First-principles data

[r²SCAN] Ti substituting for Si at the (011) twin boundary in MnP-type NiSi, one solute atom per 0.66 nm² (remark: not checked against measurements): segregation energy at the most stable site, relative to a substitutional site in bulk NiSi (negative = favorable segregation) = 0.05 eV